Computed values

1. tetragonal Co3 Ga4 Mn1 (space group P4/mmm), +3% strain applied along the [001] axis: PET-OMat-S (machine-learned potential) (remark: doubtful: it relaxed to a cell whose proportions differ from the given one's by over 8%; without LO-TO splitting) highest optical phonon frequency at Γ 243 cm^-1
2. tetragonal S4 Sn1 Zn2 (space group I-4): N12 average high-frequency dielectric constant 5.800, static refractive index n(0) averaged over directions 2.408
3. LaPt2Zn2 (space group P4/mmm): vdW-DF3-opt2 lowest Γ-point phonon frequency excluding acoustic modes (imaginary reported as negative) 66.24 cm^-1
4. tetragonal Mg5 Se2 Te3 (space group I-4m2), -1.6% strain applied along the [001] axis: r²SCAN+SOC theoretical Eg (direct) 2.650 eV
5. orthorhombic Mo4 Ta1 W1 (space group Cmmm): hybrid DFT (HSE06) cell volume per atom 15.8 Å³/atom
6. tetragonal Ag1 La5 (space group P4/mmm), under biaxial strain of +1% in the (110) plane: HSE12s cell volume per atom 36.3 Å³/atom
7. trigonal Hg1 Sb2 (space group P-3m1): DFT (PBEsol) theoretical bandgap energy 0.00 eV
8. tetragonal Ag4 Cl5 Na1 (space group I4/mmm), +0.75% strain applied along the [001] axis: DFT (PBEsol) lowest Γ-point phonon frequency excluding acoustic modes (imaginary reported as negative) 21.11 cm^-1